Task: estimate the DFT-HSE06 result for the half-Heusler ZrRhBi (111) surface (terminated by Zr over Rh, from the bulk band edges).
Answer: electron affinity 2.46 eV

Q: What does r2SCAN+rVV10 with HSE06 band edges give for substitutional manganese on the gallium site (Mn_Ga) in Ga4SnSb2Se in I-42m (remark: further charges may be stable)?
A: The (1−/0) CTL above the VBM is 0.10 eV and the (1−/0) CTL below the CBM is 0.57 eV.

Q: What does DFT-r2SCAN give for Al and Sn on each other's sites in LaAlSn in I41md (charge: 0)?
A: The formation energy of a pair of neighbouring anti-site defects is 0.41 eV.

Q: What does r2SCAN with HSE06 band edges give for substitutional fluorine on the oxygen site (F_O) in barium gallium niobium oxide (Ba2GaNbO6) in Fm-3m (Δμ at the growth limit of lowest defect ΔH_f) (remark: further charges may be stable)?
A: The formation energy in the +1 charge state with the Fermi level at the valence band maximum is -2.43 eV and the formation energy in the 0 charge state with the Fermi level at the valence band maximum is 1.47 eV.